Computed values

## Ge3SeTe2 (P3m1), biaxially strained by +1.2% in the (0001) plane
HSE06 results
remark: without LO-TO splitting
top zone-centre optical mode: 190 cm⁻¹